DFT results

Compound & Space group & Case & Functional & Result \\
\hline
ordered In$_{0.5}$Sc$_{0.5}$N & Cm, #8 & O$_\text{N}$ (site 2 of 6), 1 in 18 & PBEsol & length of lattice vector a 12.51 angstrom; b-axis length 3.541 angstrom; c 8.240 angstrom; average nearest-neighbor distance at the 4-coordinate dopant site 2.190 angstrom; volumetric strain based on volume per atom 0.683 % \\
GeSi5N8 & F-43m & - & PBEsol & length of lattice vector a 7.821 angstrom \\
Bi1 Sb1 Te3 & - & neutral Vac$_\text{Te}$ (next to 2 Bi and 1 Sb) in a sheet, 20-atom cell, from the pure elements & PBEsol & formation enthalpy 1.24 eV \\
Ga1 In2 Lu1 O6 & R3, #146 & neutral In$_\text{Ga}$, 40-atom cell, from the pure elements & r2SCAN & formation enthalpy 0.61 eV \\
LuAP & R32, #155 & - & MACE-MPA-0 (machine-learned potential) & formation energy per atom -3.37 eV atom⁻¹ \\
Zn3Al2S6 & R3 & - & AM05 & formation energy per atom -0.84 eV atom⁻¹ \\
L10 NiCu & - & Mn$_\text{Cu}$, 1 in 16 & PET-OMat-S (machine-learned potential) & ΔE$_{sub}$ -0.46 eV \\
(100) indium(III) oxide surface & C2/m, #12 & 11.6 Å film & PBEsol & specific surface energy 0.88 J/m2 \\